Simulation summary

[DD-RSH-CAM] Ga2Al2PAs3 in Pmm2: calculated bandgap = 2.0 eV
[GGA-PBEsol] Ti3Zr3Ge2As in P-62m, +2% (0001) biaxial strain: volume = 18 Å^3/atom
[GGA-PBEsol] PdPtTi2 in Cmmm: transverse sound velocity v_t of the polycrystalline aggregate = 2.675 km/s, Debye temperature (elastic) = 362.4 K
[r²SCAN] AlGaPAs in R3m, ε_[0001] = -2%, uniaxial: volume = 21 Å^3/atom
[PET-MAD-S 1.6 (machine-learned potential)] Rb2AsF5 in I4mm: volume = 19 Å^3/atom
[SG4] V2CGe in R-3m: volume = 12 Å^3/atom
[HSE06+BSE] w-BN in P63mc, +1.5% shear strain between [11-20] and [1-100]: E_b^exc of the direct-exciton ground state = 0.523 eV, refractive index at 589 nm including excitonic effects = 2.199; vs measured: unstrained BN (hBN, P63/mmc): exciton binding energy = 149 meV, or 0.149 eV (single crystal, optical absorption and cathodoluminescence); unstrained BN (phase not stated): refractive index = 2.117 (at 589 nm, 4-coordinate polymorph)
[rev-vdW-DF2] Ta2SiC in P63/mmc: density of electronic states g(E) within roughly 0.2 eV on either side of the Fermi level = 0.322 states/eV per atom